TaMoW2 (space group Pmmm) by vdW-DF → electronic density of states near the Fermi level (within about 0.2 eV) 0.431 states/eV per atom, ⟨v$_{F}$⟩ 7.285 10⁵ m/s